formula; symmetry; case; method; remark; result
CH₂CHCHCH* on Si-terminated C54-TiSi₂(111); -; -; rev-vdW-DF2; the surface itself rearranges; "shortest C-Si distance (adsorbate C, surface Si) 1.89 Å; shortest C-Ti distance (adsorbate C, surface Ti) 2.33 Å; maximum C-H bond length within the adsorbate 1.11 Å; longest C-C bond length in the adsorbate 1.53 Å"
the reaction NO* → N* + O* on Si-terminated ZrSi2(021) (axes c < a < b); -; -; optB88-vdW//rev-vdW-DF2; "not checked against measurements; the surface itself rearranges"; reaction energy with each species adsorbed separately -3.26 eV
La₃Ni₄Ga₂; C2/m; r2SCAN structure, axes b < c < a; HSE06 + Boltzmann transport with a constant relaxation time; the same calculation in r2SCAN missed its lab check on Hall coefficients for a constant mean free path; orientationally averaged weak-field ordinary Hall coefficient at 295 K 1.94 ×10⁻¹⁰ m³/C
OCH₃-terminated α-cristobalite SiO₂(101) (4.9 OCH₃/nm²); -; "reaction BuSH → SBu* + H* (by S-H scission, opening one of the surface's Si-O bonds; BuSH = butanethiol), 1.63 nm² cell, gas at 10 Pa"; transition-state theory on ωB97M-V//r2SCAN+rVV10; "r2SCAN+rVV10 missed its lab check on sticking probabilities; the product can fall back, so it assumes a further step that takes 1 s; with estimated vibrations"; "lg(r_net / s⁻¹) per site, competing pathways excluded, T = 150 °C -28.2; lg(r_net / s⁻¹) per site, competing pathways excluded, T = 250 °C -25.7; lg(r_net / s⁻¹) per site, competing pathways excluded, T = 350 °C -23.9; lg(r_net / s⁻¹) per site, competing pathways excluded, T = 450 °C -22.7"
Se_Ge in a puckered GeSe single layer without substrate; -; -; HSE06 hybrid DFT; "the same atoms are lower as another defect; such values missed their lab check"; "trap level Et − Ev (0/+) -0.09 eV; trap depth Ec − Et (0/+) 1.99 eV; ε(+1/0) − E_vac -5.20 eV; trap level Et − Ev (-/0) 0.98 eV; trap depth Ec − Et (-/0) 0.93 eV; ε(0/-1) − E_vac -4.13 eV"
Al/Sc-terminated (111) face of Al₃Sc with one antimony atom substituted at a top-layer aluminum site; -; -; rev-vdW-DF2; this method missed its lab check on pure metals; "Sb-on-Al defect formation energy E_f (chemical potentials: gas-phase SbH₃ − 3/2 H₂ for Sb, elemental solid for Al) -2.37 eV; energy change on moving the impurity to this site from an equivalent site 4.9 Å below the surface -1.36 eV"
amorphous porous organosilicate (SiCOH) with a 2:3 molar ratio of methyl groups to silicon (Si₂₇C₁₈O₄₅H₅₄ structural model); -; one NH3 molecule, at one cell's lowest site, centred 2.47 Å from the nearest atom of the undisturbed glass, closest contact H to O 2.39 Å; rev-vdW-DF2 on r2SCAN+rVV10 geometries; "not checked against measurements; the glass is a bond-switching model"; incorporation energy relative to the isolated gas species (negative if bound) -0.33 eV
amorphous WO₃ with an OH density of 4.1 nm⁻², as a model of native W oxide; -; "reaction O-H* + HfCl4 → O-HfCl3* + HCl at a full inhibitor layer of (dimethylamino)trimethylsilane (bound by SiMe3(NMe2) + H* → SiC3H9* + C2H7N; 2.7 per nm²), 1.46 nm² cell, gas at 10 Pa"; transition-state theory on r2SCAN+rVV10; "not checked against measurements; from a constrained structure, not a true saddle; one patch of a glass that a learned potential made; the true top may be higher; with estimated vibrations"; "Arrhenius activation energy of the surface reaction starting from the adsorbed state at 250 °C 1.53 eV; log10(A / s⁻¹) for the reaction from the adsorbed state at 250 °C 11.8; log10[k(250 °C)/s⁻¹] for the adsorbed precursor state reacting -2.9; log10 of the reaction probability at 250 °C -16.5"
HfZrO4; Pc; vacancy of O, polar orthorhombic phase, Hf and Zr in alternate (001) planes, charge +1, spin 1/2, on the O site with 1 Hf and 2 Zr at a mean 2.11 Å, about C1 symmetry, nucleus: O with 2 Zr at 2.06 to 2.13 Å and 1 Hf at 2.15 Å, 2.13 Å from the atom with the most spin; HSE06 hybrid DFT; -; "isotropic part of the ¹⁷O hyperfine tensor -8.85 MHz; oxygen-17 anisotropic hyperfine constant b, defined by A∥ = a + 2b -3.19 MHz; oxygen-17 quadrupole coupling constant (QCC) 0.92 MHz; asymmetry parameter η 0.81; net unpaired spin inside the atomic Voronoi polyhedron 0.046 electrons; l = 0 projected spin population in the atom's PAW sphere 0.001 electrons"
phosphosilicate glass (PSG) with P:Si = 1:8 (Si₃₂P₄O₇₄ model); -; reaction Si-O + H2 → Si-H + H-O of one molecule with one Si-O bond, at one 1.63 Å bond picked for a low transition state, with the attacked Si bonded to 4 O, and the leaving O to 2 Si at an angle of 127° to the bond; r2SCAN on r2SCAN+rVV10 geometries; "not checked against measurements; the glass is a bond-switching model"; insertion energy of the intact molecule from the gas phase to a site beside the bond in the empty glass -0.02 eV
bare, unpassivated (1̄11) surface of the monoclinic polymorph of ZrO₂; -; Cl atom (bonded to 2 Zr of the surface) of reacted SiMe3Cl (split into C3H9Si (on O) and Cl (on Zr)), coverage 0.75 per nm²; r2SCAN ΔSCF on r2SCAN+rVV10 geometries; "not checked against measurements; other products may be lower"; "Cl 2p3/2 binding energy shift relative to Cl bonded to Si in gas-phase trimethylchlorosilane -2.18 eV; initial-state part of the Cl 2p3/2 shift (relative to Cl bonded to Si in gaseous SiMe3Cl) -0.43 eV; final-state (screening) part of the Cl 2p3/2 shift (relative to Cl bonded to Si in gaseous SiMe3Cl) -1.75 eV"
amorphous In-Zn oxide (In:Zn = 1:3); -; O atom (bonded to 2 In and 2 Zn at 2.08 to 2.12 Å), defect-free, quenched sample 2; r2SCAN meta-GGA; "such values missed their lab check; a learned potential made the glass"; "¹⁷O quadrupole coupling constant (C_Q) 3.42 MHz; electric field gradient asymmetry parameter 0.20"